DFT results

| crystal | space group | case | method | remark | result |
|---|---|---|---|---|---|
| Zn2AsN3 | Cmc21 | (100) surface plane | r2SCAN | - | ionization potential 5.72 eV |
| PtAg5 | C2/m | - | r2SCAN | - | magnetic moment per atom 0.00 μB/atom |
| Fe3Zr2Ge | P63/mmc | - | PBEsol | - | volumetric mass density 8.22 g/cm3; ΔE vs. competing phases -14 meV per atom; total DOS at the Fermi energy 0.54 per eV per atom |
| V7P6O24 | P-1 | neutral vanadium vacancy (Vac_V) | r2SCAN+U | - | vacancy-induced change in total magnetic moment 3.41 Bohr magnetons |
| Fe16Hf6Si7 | Fm-3m | - | r2SCAN | - | mean atomic volume 13.2 Å³/atom |
| LuKGe2O6 | C2/c | - | r2SCAN+rVV10 | - | mean atomic volume 13.8 Å³/atom |
| AgTbBaS3 | C2/m | (100) surface plane | r2SCAN | 4f levels left out | ionization potential 4.80 eV |
| SrAgIn4 | Cmcm | (112) surface | r2SCAN+rVV10 | - | surface energy 0.74 J/m2 |
| Ba24Zr5WO36 | P-3 | - | r2SCAN | - | compression modulus 84 GPa |
| Ga5CoSc | P4/mmm | (112) surface plane | r2SCAN | on (112), next to Ga and Sc | r2SCAN dissociative adsorption energy of H2O (adjacent fragments) -0.86 eV |
| La3B2N3 | P2/m | - | r2SCAN | - | volumetric mass density 6.31 g/cm3; ΔE vs. competing phases 30 meV per atom; cohesive energy per atom 6.14 eV atom⁻¹; total DOS at the Fermi energy 0.20 per eV per atom |
| Cr5Si | Cmmm | (100) surface plane, no spin | r2SCAN | - | surface energy 3.14 J/m2 |
| PdNiSb6 | C2/m | (100) surface plane, no spin | r2SCAN+rVV10 | - | work function φ 4.54 eV |
| TiHf7O16 | P2 | neutral hafnium vacancy (V_Hf), Hf-rich | r2SCAN | - | formation energy E_f 16.45 eV |
| GaNiGe | F-43m | (110) surface plane, no spin | r2SCAN | - | work function φ 4.75 eV |
| AlCuPt2 | P4/mmm | - | r2SCAN | - | mean formation energy of a set of vacancies 1.30 eV |